[PET-OMat-S (machine-learned potential)] hexagonal La4CdOS6 in P63mc: lowest optical phonon frequency at Γ (imaginary shown as negative) = 32.22 cm^-1
[DFT (PBE)] SnPN3 in Amm2: lowest optical phonon frequency at Γ (imaginary shown as negative) = -54.56 cm^-1, mean high-frequency relative permittivity = 5.084, zero-frequency electronic refractive index (directional average) = 2.255
[DFT (r2SCAN)] WGeSi in I4mm, at 3 GPa: lowest optical phonon frequency at Γ (imaginary shown as negative) = 190.4 cm^-1
[DFT (PBEsol)] Be3ZnSe4 in R3m, on the lattice of Be3ZnS4: lowest optical phonon frequency at Γ (imaginary shown as negative) = 43.03 cm^-1, mean high-frequency relative permittivity = 6.644, zero-frequency electronic refractive index (directional average) = 2.578, linear birefringence (e-ray index minus o-ray index) = 0.039
[MACE-MPA-0 (machine-learned potential)] orthorhombic NaLaSn2O6 in Pmm2: lowest optical phonon frequency at Γ (imaginary shown as negative) = 59.33 cm^-1
[PET-OMat-S (machine-learned potential)] Sc4AlBN6 in P3m1: lowest optical phonon frequency at Γ (imaginary shown as negative) = -298.6 cm^-1
[MACE-MPA-0 (machine-learned potential)] rhombohedral Mn2Ni4CdGa in R-3m: lowest optical phonon frequency at Γ (imaginary shown as negative) = 86.88 cm^-1
[Stillinger-Weber (force field)] trigonal ordered Cd0.5Zn0.5S0.5Se0.5 in P3m1: lowest optical phonon frequency at Γ (imaginary shown as negative) = 89.43 cm^-1
[PBE+D3(BJ)] MoSeS in P-6m2: lowest optical phonon frequency at Γ (imaginary shown as negative) = 22.62 cm^-1
[DFT (r2SCAN)] B8 BaO, -0.5% biaxial strain in the (0001) plane: lowest optical phonon frequency at Γ (imaginary shown as negative) = 80.23 cm^-1, mean high-frequency relative permittivity = 4.189, zero-frequency electronic refractive index (directional average) = 2.047, linear birefringence (e-ray index minus o-ray index) = 0.051; vs experiment: unstrained BaO (Fm-3m): electronic permittivity 4 (298 K); unstrained BaO (rock-salt, Fm-3m): refractive index 1.98 (at 589 nm)
[DFT (r2SCAN)] tetragonal NbP in I41md: lowest optical phonon frequency at Γ (imaginary shown as negative) = 184.0 cm^-1
[vdW-DF2] CaSrO4 in I422, +1.5% uniaxial strain along [001]: lowest optical phonon frequency at Γ (imaginary shown as negative) = 165.9 cm^-1
[revPBE+D3(BJ)] hexagonal BiTeCl in P63mc, +2% biaxial strain in the (0001) plane: lowest optical phonon frequency at Γ (imaginary shown as negative) = 25.54 cm^-1
[DFT (r2SCAN)] IrSb3 in Im-3: lowest optical phonon frequency at Γ (imaginary shown as negative) = 85.47 cm^-1
[PET-OMAD-S (machine-learned potential)] orthorhombic WAsBi in Pmn21: lowest optical phonon frequency at Γ (imaginary shown as negative) = 54.80 cm^-1
[DFT (PBE)] trigonal PtCuAl3 in P3m1, +2% biaxial strain in the (0001) plane: lowest optical phonon frequency at Γ (imaginary shown as negative) = 93.60 cm^-1